Q: What does r2SCAN+rVV10 give for a free-standing (101) film of 6 cation layers cut from tetragonal (P42/nmc) ZrO2 (indexed on a 3.6 × 3.6 × 5.2 Å cell, bare, doped with 1 Ca for Zr and 1 O vacancy per 45 Å² cell, dopants in the outermost cation layer) (remark: not checked against measurements)?
A: The site-averaged calcium effective coordination number is 6.6, the mean calcium bond length ⟨d⟩ is 2.408 Å, the average Bader charge of Ca is 1.62 e, the shortest Ca–vacancy distance d(Ca–V_O) is 4.04 Å and the average bond vector change in regions remote from the dopants is 0.03 Å.